First-principles data

At the r2SCAN level, YMgCo (C2/m) shows an average Bader charge of Y of 1.37 e, an average Bader charge of Mg of 0.47 e and an average Bader charge of Co of -1.83 e.
According to r²SCAN+U, the samarium iron oxide Sm<sub>3</sub>FeO<sub>6</sub> (Cmc2<sub>1</sub>) has an average Bader charge of Sm of 2.19 e, an average Bader charge of Fe of 1.73 e and an average Bader charge of O of -1.38 e.
According to r2SCAN, the lanthanum rhodium silicide LaRhSi (P2<sub>1</sub>3) has an average Bader charge of La of 1.52 e, an average Bader charge of Rh of -1.71 e and an average Bader charge of Si of 0.19 e.
At the r2SCAN level, the magnesium platinum arsenide Mg<sub>2</sub>Pt<sub>8</sub>As (P4/mmm) shows an average Bader charge of Mg of 1.67 e, an average Bader charge of Pt of -0.47 e and an average Bader charge of As of 0.41 e.